Calculated properties

## C15H16O2S in P-1
r2SCAN+rVV10 results
bulk modulus B_0: 12 GPa

## Ga4BiAs3 in P-43m
r2SCAN+rVV10 results
bulk modulus B_0: 64 GPa

## Ba3GeO5 in P-43m
DFT (r2SCAN) results
bulk modulus B_0: 77 GPa

## NiCo2AsO6 in R3
r2SCAN+U results
bulk modulus B_0: 205 GPa

## Ti2CrSi6 in C222
DFT (r2SCAN) results
bulk modulus B_0: 167 GPa

## Y2O2Te in I4/mmm
DFT (r2SCAN) results
bulk modulus B_0: 86 GPa

## Sr3IrIn in Pmmn
DFT (r2SCAN) results
bulk modulus B_0: 23 GPa

## Re2O5(SO4)2 in Pba2
r2SCAN+rVV10 results
bulk modulus B_0: 23 GPa

## FeNi6As in P4/mmm
DFT (r2SCAN) results
bulk modulus B_0: 196 GPa

## Sc5S6 in C2/m
DFT (r2SCAN) results
bulk modulus B_0: 87 GPa

## PtGa8O8 in Fm-3m
DFT (r2SCAN) results
bulk modulus B_0: 171 GPa

## CuInSe2 in P-4m2
r2SCAN+rVV10 results
bulk modulus B_0: 65 GPa
measured: CuInSe2 (I-42d): bulk modulus 75 GPa

## AgVO3 in R-3
DFT (r2SCAN) results
bulk modulus B_0: 121 GPa

## ordered Y2Ge0.25Si0.75Te in R-3m
r2SCAN+rVV10 results
bulk modulus B_0: 66 GPa

## MgGa2SiAs4 in I-42m
DFT (r2SCAN) results
bulk modulus B_0: 69 GPa

## ZrCrB in P4/nmm
DFT (r2SCAN) results
bulk modulus B_0: 175 GPa